Calculated properties

According to PBEsol+DMFT, CrCdKBr₆ (space group P312, trigonal) (+1% (0001) biaxial strain) has a long-time d-shell moment in the paramagnet (maximum over sites) of 3.165 μB and a largest equal-time local magnetic moment of any d shell of 3.334 μB.
According to DFT-PBEsol, Cs4ZnCdSb2H2 (space group Pm) (remark: doubtful) has a harmonic mean of the directional hole effective masses of 0.388 m0.
According to DFT-PBEsol, AuPd₄Fe (space group Pmmm, orthorhombic) (parallel spin alignment) has a magnetic moment per atom of 0.7 μB per atom.
At the PET-MAD-S 1.6 (machine-learned potential) level, Al₃In₄P₅As₂ (space group R3m, rhombohedral) shows a formation energy from the elements of -0.5 eV atom⁻¹.
At the r2SCAN+D3(BJ) level, O (space group P4₂/mnm, tetragonal) (pressure: 6 GPa) shows an average volume per atom of 12 Å^3/atom.
At the DFT-PBEsol level, SbInO3 (space group Cm) (remark: doubtful: it relaxed to a cell whose proportions differ from the given one's by over 8%) shows a lowest zone-centre optic mode frequency (negative when imaginary) of 125.3 cm-1, a mean electronic dielectric constant ε_∞ of 4.492, an onset of the high-absorption region (α ≥ 10/μm) of 3.707 eV, a reflectivity R(λ = 589 nm) of 15.71 %, an index of refraction n for 589 nm light of 2.313 and an absorption index k at 589 nm of 0.000.
According to DFT (LDA), NiVHf₂Si₄ (space group Pmm2, orthorhombic) has an electronic DOS in a window of about ±0.2 eV centered on the Fermi energy of 0.533 states/eV per atom.
At the DFT-r2SCAN level, GaAlBi2 (space group Pmm2) (-1.5% biaxial strain in the (001) plane) shows an average volume per atom of 32 Å^3/atom.
According to BEEF-vdW, SnCu₂SbBi₂ (space group Cm, monoclinic) has an average volume per atom of 26 Å^3/atom.
At the EAM (force field) level, AgTi₂ (space group I4/mmm, tetragonal) (-2.25% strain along [001], no Poisson relaxation) shows a strain energy E_s of 3.448 meV/atom and a uniaxial stress (tension positive) of -2.861 GPa.
According to EAM (force field), AuPtMo (space group Cmmm, orthorhombic) has a Voigt–Reuss–Hill shear modulus of 27.60 GPa, an E_Hill of 78.19 GPa, a polycrystalline Poisson's ratio ν (Hill average) of 0.417, a v_L (polycrystal) of 3.405 km/s, a transverse wave speed c_T in a polycrystalline solid of 1.287 km/s and a θ_D^el of 171.8 K.
At the DFT-PBEsol level, InAg₄Ba₂Ge₃ (space group P-4m2, tetragonal) shows an electronic DOS in a window of about ±0.2 eV centered on the Fermi energy of 0.479 states/eV per atom, a Voigt–Reuss–Hill shear modulus of 27.81 GPa, an E_Hill of 72.89 GPa, an elastic stiffness c11 of 103.7 GPa, an elastic stiffness c12 of 29.79 GPa and an elastic stiffness c13 of 54.57 GPa.